At the transition-state theory on r²SCAN+rVV10 level, one HF molecule in a-SiOₓ (x = 1.75, Si$_{40}$O$_{70}$ model) (at one cell's bottleneck, in a ring of 7 Si and 5 O atoms, centred 2 Å from the nearest atom of the undisturbed glass, closest contact H to O 1.42 Å) (remark: not checked against measurements; the glass is a bond-switching model; may hold only below about 10^3 Pa; uncertain by an order of magnitude or more; a real film may be far more permeable) shows a log10 of that cell's dilute-gas permeability in mol/(m s Pa) at 25 °C of -20.9.

According to transition-state theory on rev-vdW-DF2 on r²SCAN+rVV10 geometries, one triplet O2 molecule in amorphous-phase MgSiO$_{3}$ (remark: not checked against measurements; a learned potential made the glass; the search can miss sites where the gas takes an electron or reacts; uncertain by an order of magnitude or more; a real film may be far more permeable; in some cells a lower path may be missing, or counted from a lower form of the glass, or the gas is partly an ion, which semilocal DFT favours) has a log10 of the permeation coefficient in mol/(m·s·Pa) (low-pressure limit, 25 °C, median of 5 cells) of -63.2, a log10 of the permeation coefficient in mol/(m·s·Pa) (low-pressure limit, 200 °C, median of 5 cells) of -45.6, a log10 of the permeation coefficient in mol/(m·s·Pa) (low-pressure limit, 400 °C, median of 5 cells) of -36.6 and a log10 of the permeation coefficient in mol/(m·s·Pa) (low-pressure limit, 900 °C, median of 5 cells) of -27.5.

At the transition-state theory on rev-vdW-DF2 on r²SCAN+rVV10 geometries level, one triplet O2 molecule in amorphous-phase ZrSiO$_{4}$ (remark: not checked against measurements; a learned potential made the glass; the search can miss sites where the gas takes an electron or reacts; uncertain by an order of magnitude or more; a real film may be far more permeable; in some cells a lower path may be missing) shows a log10 of the permeation coefficient in mol/(m·s·Pa) (low-pressure limit, 25 °C, median of 5 cells) of -52.1, a log10 of the permeation coefficient in mol/(m·s·Pa) (low-pressure limit, 200 °C, median of 5 cells) of -38.7, a log10 of the permeation coefficient in mol/(m·s·Pa) (low-pressure limit, 400 °C, median of 5 cells) of -31.9 and a log10 of the permeation coefficient in mol/(m·s·Pa) (low-pressure limit, 900 °C, median of 5 cells) of -24.8.

According to transition-state theory on r²SCAN+rVV10, one Ar atom in amorphous-phase GeO$_{2}$ (at one cell's bottleneck, in a ring of 8 Ge and 8 O atoms, centred 2.09 Å from the nearest atom of the undisturbed glass, closest contact Ar to O 2.60 Å) (remark: not checked against measurements; a learned potential made the glass; uncertain by an order of magnitude or more; a real film may be far more permeable) has a log10 of that cell's dilute-gas permeability in mol/(m s Pa) at 25 °C of -30.3, a log10 of that cell's dilute-gas permeability in mol/(m s Pa) at 200 °C of -24.3 and a log10 of that cell's dilute-gas permeability in mol/(m s Pa) at 400 °C of -21.3.